{"formula": "CH3C(CH)CH/Mo(321)", "xc": "rev-vdW-DF2", "shortest bond from adsorbate C to surface Mo [Å]": 2.21, "longest C-H bond length within the adsorbate [Å]": 1.10, "longest C-C bond length within the adsorbate [Å]": 1.51}
{"formula": "CHOH/β-Mo2N(001) (mixed Mo/N termination)", "xc": "rev-vdW-DF2", "remark": "the program warned about an electronic state; some starts fell apart, so it may be short-lived", "shortest bond from adsorbate C to surface Mo [Å]": 2.11, "shortest bond from adsorbate O to surface Mo [Å]": 2.29, "C-H bond length within the adsorbate [Å]": 1.11, "C-O bond length within the adsorbate [Å]": 1.50, "O-H bond length within the adsorbate [Å]": 0.98}